Calculated properties

compound & system & functional & remark & initial-state Zn 1s core-level shift (CLS) from the mean Zn binding energy in the defect-free film [eV] & initial-state chemical shift of the Zn 1s XPS binding energy from the same atom's defect-free value [eV] \\
\hline
InGaZnO$_4$ in the amorphous phase & Zn atom (bonded to 4 O; 2.07 Å from the defect) at an O vacancy (charge +2; the missing O was bonded to 1 Ga and 3 Zn; nearest metals Zn at 2.1 Å, Zn at 2.1 Å, Ga at 2.1 Å, Zn at 2.3 Å and Ga at 3.1 Å) & DFT-r2SCAN & not checked against measurements; a learned potential made the glass; without the cell's charged background, about 0.2 eV higher per unit of positive charge; with the core hole its sign may differ & -0.24 & 0.17 \\